Within DFT (PBEsol), CuGaBr4 (I-4) is found to have an elastic modulus C33 of 21.39 GPa, an elastic modulus C44 of 11.01 GPa, a longitudinal acoustic velocity (polycrystalline average) of 2.002 km s⁻¹, a transverse sound velocity v_t of the polycrystalline aggregate of 1.236 km s⁻¹ and a Θ_D (elastic) of 132.2 K.